Simulation summary

Formula, Space group, System, Functional, Result
rhombohedral Sr3VAsO8, R3m, -, HSE06, energy of formation -2.66 eV/atom
V3W5, P4/mmm, on the lattice of Ta3W5, r2SCAN, phonon-limited resistivity at 300 K 9.7 μΩ cm
cubic La3SnO, Pm-3m, +1.6% biaxial strain in the (001) plane, LDA, "density of states within about 0.2 eV of the Fermi level 0.931 states/eV per atom; energy relative to the unstrained cell 5.961 meV/atom; mean in-plane stress, positive in tension 2.204 GPa"
rhombohedral BaPd2Ge, R-3m, -, r2SCAN, phonon-limited resistivity at 300 K 19.5 μΩ cm